{"formula": "molybdenum-doped tetragonal HfO₂ (P42/nmc), 6.25% of cation sites occupied by Mo, with compensating vacancies on 3.12% of cation sites", "case": "fully relaxed Hf₂₉Mo₂O₆₄ supercell, one special quasi-random structure", "xc": "r2SCAN+rVV10", "remark": "the tetragonal cell is distorted, and is tetragonal only on average", "average Born effective charge of Mo [e]": 6.11, "average Born effective charge of Hf [e]": 5.28, "average Born effective charge of O [e]": -2.58}